{"compound": "B2GaAl2N5", "space_group": "I-4m2, tetragonal", "method": "PET-OMAD-S+D3(BJ) (machine-learned potential)", "bulk elastic modulus [GPa]": 253}
{"compound": "AgCuZnSiTe4", "space_group": "I-4, tetragonal", "method": "PBEsol", "bulk elastic modulus [GPa]": 54}
{"compound": "Ti4InGeC2", "space_group": "P-6m2", "method": "PET-MAD-S 1.6 (machine-learned potential)", "bulk elastic modulus [GPa]": 129}
{"compound": "Sn6PbSi3", "space_group": "R3m, rhombohedral", "method": "PET-OMAD-S (machine-learned potential)", "bulk elastic modulus [GPa]": 45}